Computed values

compound, symmetry, system, expt., functional, remark, result
PbBr₂, "Cmce, no. 64", -, PbBr2 (Pnma): density 6.67 g/cm³, rev-vdW-DF2, doubtful: a label or description may not fit the structure that was computed, lattice parameter a 4.462 angstrom; lattice constant b 7.544 angstrom; lattice parameter c 12.98 angstrom; crystal density 5.577 g/cc; average nearest-neighbor distance ⟨dNN⟩ 3.051 angstrom; shortest Pb–neighbor distance in the first coordination shell 3.051 angstrom
Ba2CrMnO6, P-3m1, -1% biaxial strain in the (0001) plane, -, DFT (PBE), -, lattice parameter a 5.738 angstrom; lattice parameter c 4.780 angstrom; crystal density 5.819 g/cc; average nearest-neighbor distance ⟨dNN⟩ 2.112 angstrom; shortest Ba–neighbor distance in the first coordination shell 2.873 angstrom; first-shell Ba bond distance (max.) 3.022 angstrom